Simulation summary

MgHgBe2Te4 in P3m1 by PBEsol → compression modulus 46 GPa